First-principles data

| compound | case | functional | remark | base-10 logarithm of the equilibrium fractional coverage of the intact adsorbate at 250 °C, without reactions |
|---|---|---|---|---|
| amorphous Al2O3 with 7.2 OH per nm² | bis(ethylbenzene)molybdenum adsorbed on a full inhibitor layer of acetic acid (bound by AcOH + OH* → C2H3O2* + H2O; 5.4 per nm²), 1.11 nm² cell, gas at 10 Pa | transition-state theory on optB88-vdW//r²SCAN+rVV10 | not checked against measurements; one patch of a glass that a learned potential made; the reference layer relaxed to a lower form; the slab has a lower form; with estimated vibrations | -5.7 |
| amorphous SiO2 surface with an OH density of 4.1 nm⁻² | bis(cyclopentadienyl)cobalt adsorbed, lateral cell area 1.45 nm², under 10 Pa of gas | transition-state theory on rev-vdW-DF2//r²SCAN+rVV10 | not checked against measurements; one patch of a glass that a learned potential made; the slab has a lower form | -6.2 |
| amorphous Si3N4 bearing 4.3 fluorine atoms and 4.3 NH groups per square nanometer | RuO4 adsorbed, lateral cell area 1.16 nm², under 10 Pa of gas | transition-state theory on optB88-vdW//r²SCAN+rVV10 | not checked against measurements; one patch of a glass that a learned potential made; the slab has a lower form | -6.0 |
| clean (0001) surface of ruthenium | tricarbonyl(1,3-cyclohexadiene)ruthenium adsorbed on a full inhibitor layer of butanal (bound by butanal → C4H7O* + ½ H2; 3.8 per nm²), less one molecule per cell,, lateral cell area 1.57 nm², under 10 Pa of gas | transition-state theory on rev-vdW-DF2//r²SCAN+rVV10 | not checked against measurements; it binds more strongly between the inhibitors; the inhibitors move aside, over an unknown barrier; with estimated vibrations | -11.7 |
| bare Mo(110) | butyltrihydroxysilane adsorbed, 1.12 nm² cell, gas at 10 Pa | transition-state theory on rev-vdW-DF2//r²SCAN+rVV10 | this method missed its lab check on desorption | -0.3 |
| clean (110) surface of tungsten | bis(ethylcyclopentadienyl)ruthenium adsorbed on a full inhibitor layer of bis(dimethylamino)dimethylsilane (bound by SiMe2(NMe2)2 → SiC4H12N* + C2H6N*; 1.3 per nm²), less one molecule per cell,, lateral cell area 1.48 nm², under 10 Pa of gas | transition-state theory on rev-vdW-DF2//r²SCAN+rVV10 | not checked against measurements; with estimated vibrations | 0.0 |
| amorphous HfO2 surface with an OH density of 6.7 nm⁻² | bis(ethylcyclopentadienyl)ruthenium adsorbed on a full inhibitor layer of bis(dimethylamino)dimethylsilane (bound by SiMe2(NMe2)2 + H* → SiC4H12N* + C2H7N; 1.7 per nm²), lateral cell area 1.19 nm², under 10 Pa of gas | transition-state theory on HSE06-D3(BJ)//r²SCAN+rVV10 | not checked against measurements; one patch of a glass that a learned potential made; with estimated vibrations | -6.5 |
| Si(100)-(2×1) with two H per dimer, one on each dimer atom | HfI4 adsorbed, lateral cell area 1.18 nm², under 10 Pa of gas | transition-state theory on HSE06-D3(BJ)//r²SCAN+rVV10 | not checked against measurements | -6.5 |